When ReSSe [P-3m1] is calculated with vdW-DF-cx, the heat of formation is -0.3 eV per atom. When HfTa4W2C7 [R3m] (ε_biax = -1.5% in the (0001) plane) is calculated with PET-OMat-S (machine-learned potential), the strain energy is 8.591 meV atom⁻¹ and the direction-averaged in-plane stress σ_ip (positive for tension) is -8.153 GPa.